DFT results

Compound, Space group, Theory, Remark, Result
Ti2BiO, "Immm, No. 71", DFT-r2SCAN, the magnetic order is undecided, net magnetic moment 0.22 μB per atom
CsTi2O4F, "Pna21, No. 33", "derived from HSE06, and from the study of self-trapping (r²SCAN, with the carrier's self-interaction removed), with any spin-orbit correction", -, "computed band gap, with any spin-orbit shift, less the depth of the self-trapped electron's level 2.77 eV"
BaNiGaO, "P4/nmm, No. 129", DFT-r2SCAN, -, computed band gap 0.00 eV
Hf5O9S, "P21/c, No. 14", DFT-r2SCAN, -, bulk modulus 225 GPa